Calculated properties

Compound; System; Functional; Shortest bond from adsorbate Al to surface Ni [Å]; Shortest bond from adsorbate Al to surface Al [Å]; Shortest bond from adsorbate N to surface Al [Å]; Longest Al-C bond length within the adsorbate [Å]; Longest C-C bond length within the adsorbate [Å]; Al-N bond length within the adsorbate [Å]
adsorbed Al(Me-amd)(C₂H₅)₂ on NiAl(110) with Al/Ni termination; Me-amd: N,N'-dimethylacetamidinate; rev-vdW-DF2; 2.56; 2.92; 2.01; 2.02; 1.54; 2.10